A 2D sheet of NiO2 was studied in AM05, where its CBM depth below vacuum equals 6.69 eV.
Within DFT (PBEsol), MoCo3Al2 [P4/mmm] is found to have an atomic volume of 11.6 Å3/atom.
Within DFT (PBEsol), a neutral S interstitial in RbHS [Cmcm] (24-atom cell, from the pure elements) is found to have a formation energy E_f of 0.31 eV.
Within DFT (PBEsol), the (100) NaNpCO5 surface [Pmn21, #31] (slab thickness = 12.2 Å) is found to have an average nearest-neighbour interatomic distance of 1.605 Å, a height difference between the highest and lowest nuclei in the film of 11.25 Å and a minimum interatomic distance of 1.250 Å.
Within HISS, the (001) Mg2PdSn2 surface [I41/amd, #141] (slab thickness = 19.6 Å) (remark: doubtful: it includes the strain energy of another functional's geometry) is found to have a surface energy of 0.85 J m⁻².
A selenium atom occupying a phosphorus lattice site (SeP) (site 2 of 2) in La6As2P3S [P-1, #2] (sublattice concentration 1/9) was studied in hybrid DFT (HSE06), where its DOS within ~0.4 eV of EF equals 0.201 states/eV per atom.
A neutral magnesium-site vacancy (VMg) in MgZn2WO6 [R3, #146] (40 atoms/cell) was studied in DFT (r2SCAN), where its calculated largest eigenvalue gap in the neighborhood of the Fermi level equals 2.968 eV and its calculated gap between the highest occupied and lowest unoccupied levels equals 0.050 eV.
the (001) Mg8AuAl2 surface [Immm, #71] (slab thickness = 21.4 Å) was studied in hybrid DFT (HSE06), where its work function equals 3.98 eV.
An iron atom occupying a copper lattice site (FeCu) in wurtzite-stannite Cu2ZnGeS4 (sublattice concentration 1/8) was studied in DFT (r2SCAN), where its a equals 7.422 Å, its b lattice parameter equals 6.502 Å, its c-axis lattice parameter equals 6.176 Å, its average bond length at the dopant site (4 nearest neighbors) equals 2.295 Å and its ΔV_atom/V_atom equals 0.530 %.
Neutral boron at an interstitial site (B_{i}) in TaMo2RuGe8 [Pm, #6] (24 atoms/cell) was studied in HISS, where its DOS within ~0.4 eV of EF equals 0.191 states/eV per atom.
The (101) surface of Co2ZnAl3 [P4/mmm] (10.9 Å film) was studied in hybrid DFT (HSE06), where its DOS within ~0.2 eV of EF equals 0.293 states/eV per atom, its spin polarisation near the Fermi level equals -6.12 % and its maximum local spin moment equals 1.770 Bohr magnetons.
Within DFT (r2SCAN), the (101) surface of Ru4FeIr4 [I4/mmm] (13.6 Å film) is found to have a magnetic moment of 0.30 μ_B/atom.
Within AM05, Sr2Pt3AuSi4 [P-4m2, #115] is found to have a DOS within ~0.4 eV of EF of 0.430 states/eV per atom.
the (110) InGa2Sb3 surface [C2221, #20] (slab thickness = 12.0 Å) was studied in PBEsol+D3(BJ), where its DOS within ~0.2 eV of EF equals 0.411 states/eV per atom.
An aluminum atom occupying a gallium lattice site (AlGa) (site 1 of 3) in Y2Cu3InGa4 [C222, #21] (sublattice concentration 1/12) was studied in DFT (PBEsol), where its substitution energy equals 0.00 eV.
the (100) LiSr2RuO6 surface [I4/m, #87] (slab thickness = 5.4 Å) was studied in SevenNet-l3i5 (machine-learned potential), where its surface energy equals 0.71 J m⁻².
Within PET-MAD-S 1.6 (machine-learned potential), the (100) Ti2TaSi2 surface [P4/mbm, #127] (slab thickness = 10.0 Å) is found to have a surface energy of 2.79 J m⁻².
Within DFT (r2SCAN), the (100) K2CuNbS4 surface [Fddd, #70] (slab thickness = 5.5 Å) is found to have a surface energy of 1.01 J m⁻².
the (010) Ba2PtAs2 surface [C2/m, #12] (slab thickness = 8.5 Å) was studied in vdW-DF3-opt1, where its work function equals 3.08 eV.
Cu2CdO4 [Fd-3m] was studied in DFT (LDA), where its calculated band-gap energy equals 0.00 eV.
Sc2Rh5ZnB2 [P4/mbm, #127] was studied in DFT (r2SCAN), where its DOS within ~0.4 eV of EF equals 0.347 states/eV per atom.
Within MS0, the (110) Nb2Te3 surface [P21/m, #11] (slab thickness = 9.5 Å) is found to have a CBM depth below vacuum of 3.60 eV.
Within DFT (r2SCAN), the (110) surface of SnPo [F-43m] (5.1 Å film) is found to have an average nearest-neighbour interatomic distance of 2.994 Å, a height difference between the highest and lowest nuclei in the film of 2.722 Å and a minimum interatomic distance of 2.994 Å.
Within hybrid DFT (HSE06), the (001) In2S2Se surface [C2/c, #15] (slab thickness = 14.9 Å) is found to have a surface energy of 0.10 J m⁻².